r2SCAN+rVV10 run on rhombohedral RbDyS₂ (101̄4) deposited on cubic Ge (110) finished: work of separation per unit area = 0.618 J/m², closest atomic contact across the interface = 2.42 Å, interface dipole potential step ΔV = -1.80 eV
r2SCAN+rVV10 run on Cmcm YBO3(100) on I-42d CuGaS2(110) finished: work of separation per unit area = 0.912 J/m², closest atomic contact across the interface = 1.90 Å, interface dipole potential step ΔV = -2.11 eV
r2SCAN+rVV10 with HSE06 band edges run on La₂SiO₅ (1̄01) (X1 oxyorthosilicate structure) covered by TiN (001) finished: electron injection barrier = 1.73 eV
r2SCAN+rVV10 with HSE06 band edges run on P-4m2 InGaSb2(100) [zincblende (110)] on P-4m2 InGaP2(112) [zincblende (110)] finished: barrier height for holes going from the film to the substrate = 0.402 eV, barrier height for electrons going from the substrate to the film = -1.27 eV
HSE06 with r2SCAN's spin-orbit shift run on PbO on GaS finished: computed energy gap of the bottom layer = 3.30 eV, computed energy gap of the top layer = 3.56 eV
HSE06 with r2SCAN's spin-orbit shift run on HfSSe/MoSeTe heterobilayer (remark: unreliable, as it has next to no gap) finished: computed energy gap of the bottom layer = 1.59 eV, computed energy gap of the top layer = 1.41 eV
r2SCAN+rVV10 run on cotunnite-type BaH₂ (001) deposited on cubic K₂SnCl₆ (111) finished: work of separation per unit area = 0.367 J/m², closest atomic contact across the interface = 2.60 Å, interface dipole potential step ΔV = -0.334 eV
r2SCAN+rVV10 with HSE06 band edges run on In₂O₃ (110) (bixbyite structure) covered by Rh (111) finished: electron injection barrier = 0.0644 eV
r2SCAN+rVV10 run on B2 TlCl (100) deposited on rhombohedral La₄Ti₃O₁₂ (101̄4) finished: work of separation per unit area = 0.609 J/m², closest atomic contact across the interface = 2.49 Å, interface dipole potential step ΔV = -0.290 eV
r2SCAN+rVV10 run on Fm-3m Ag(111) on P42/nmc HfO2(100), fit 4 finished: closest atomic contact across the interface = 2.43 Å, interface dipole potential step ΔV = 0.834 eV
HSE06 + spin-orbit coupling run on AlP/GaP heterojunction grown on GaAs₀.₈₇₅P₀.₁₂₅(001) finished: barrier height for electrons going from the first layer to the second layer = 0.359 eV, barrier height for holes going from the first layer to the second layer = -0.615 eV, computed energy gap of the first layer = 1.94 eV, computed energy gap of the second layer = 1.68 eV; vs measured: the interface of AlP with GaP (zincblende): valence band offset = 0.55 eV (GaP's edge is the higher)
r2SCAN+rVV10 run on Li₂O (111) (antifluorite structure) covered by RuAl (110) finished: interface distance d_int = 2.49 Å
r2SCAN+rVV10 with HSE06 band edges run on MoSeS/PtSSe heterobilayer (remark: this method failed a lab check: barrier for holes) finished: barrier height for holes going from the bottom layer to the top layer = 0.252 eV
r²SCAN run on Cu₂CdIn₂Se₅ in Cm, No. 8, (201̄) slab finished: γ_surf = 0.47 J/m²
r2SCAN+rVV10 run on R-3m B13C2(01-12) on Fm-3m Cu(110), fit 4 finished: work of separation per unit area = 3.26 J/m², closest atomic contact across the interface = 1.95 Å, ΔΦ (film relative to the substrate) = 0.871 eV
r²SCAN run on Ta₃VC₄ in Pm3̄m, No. 221 finished: net spin moment = 0.00 μB/atom
r2SCAN+rVV10 with HSE06 band edges run on Fm-3m TiN(100) on Pnnm OsP2(010), fit 2 (remark: this method failed a lab check: a barrier's change between two metals on one substrate) finished: electron injection barrier = 0.0455 eV, hole injection barrier = 1.33 eV
r2SCAN+rVV10 run on F-43m CdSe(110) on I-4 ZnIn2Te4(100), fit 2 finished: work of separation per unit area = 0.224 J/m², closest atomic contact across the interface = 2.57 Å, interface dipole potential step ΔV = -0.226 eV
r2SCAN+rVV10 run on Ru(0001) on LaScO3(100) (orthorhombic perovskite structure) finished: interface distance d_int = 1.62 Å
r2SCAN+rVV10 with HSE06 band edges run on Mo (100)/monolayer PtS₂ junction (remark: the sheet didn't stay whole; this method failed a lab check: a barrier's change between two contacts, against spectra) finished: electron injection barrier = 1.57 eV, hole injection barrier = 1.08 eV
r2SCAN+rVV10 with HSE06 band edges run on rock-salt NiO (100)/cubic AlAs (110) interface, coincidence cell 2 finished: barrier height for holes going from the film to the substrate = -1.48 eV, barrier height for electrons going from the substrate to the film = 1.17 eV
r2SCAN+rVV10 run on β-Li₃Sb (111) deposited on cubic RuTe₂ (111) finished: work of separation per unit area = 1.01 J/m², closest atomic contact across the interface = 2.67 Å, interface dipole potential step ΔV = -2.18 eV
r2SCAN+rVV10 run on Pt3Sn(111) on TiO2(100) (rutile structure) finished: interface distance d_int = 2.66 Å
r²SCAN run on Ba/Ga₂AsP (110) Schottky junction finished: specific interfacial energy = -2.10 J/m²
r2SCAN+rVV10 run on Fm-3m Al(111) on Pnma CaH2(100) (remark: this method failed a lab check: work of separation) finished: work of separation per unit area = 0.813 J/m²
r2SCAN+rVV10 with HSE06 band edges run on fcc Cu (111)/TiO₂ (110) [P4₂/mnm] interface, coincidence cell 4 (remark: this method failed a lab check: a barrier's change between two metals on one substrate) finished: electron injection barrier = 0.418 eV, hole injection barrier = 2.96 eV
r2SCAN+rVV10 run on cubic BaMoO₃ (110) deposited on hexagonal InGaO₃ (112̄0) finished: closest atomic contact across the interface = 1.89 Å, interface dipole potential step ΔV = -0.333 eV
r2SCAN+rVV10 run on cubic KCl (100) deposited on cubic KHgF₃ (100) finished: work of separation per unit area = 0.891 J/m², closest atomic contact across the interface = 2.55 Å, interface dipole potential step ΔV = -0.0686 eV
r2SCAN+rVV10 run on cubic GeTe (100) deposited on orthorhombic Ba₂ZnAs₂ (010) finished: work of separation per unit area = 0.759 J/m², closest atomic contact across the interface = 2.56 Å, interface dipole potential step ΔV = 1.89 eV
r2SCAN+rVV10 run on orthorhombic Sc₂S₃ (001) deposited on tetragonal HgI₂ (001) finished: work of separation per unit area = 0.274 J/m², closest atomic contact across the interface = 3.05 Å, interface dipole potential step ΔV = 0.358 eV
r2SCAN+rVV10 with HSE06 band edges run on tetragonal GeO₂ (101)/orthorhombic GdAlO₃ (110) interface, coincidence cell 2 (remark: 4f levels left out) finished: barrier height for holes going from the film to the substrate = 0.350 eV, barrier height for electrons going from the substrate to the film = -2.74 eV
r2SCAN+rVV10 with HSE06 band edges run on rhombohedral SmSI (0001)/tetragonal CuGaSe₂ (110) interface (remark: 4f levels left out) finished: barrier height for holes going from the film to the substrate = -1.18 eV, barrier height for electrons going from the substrate to the film = 0.630 eV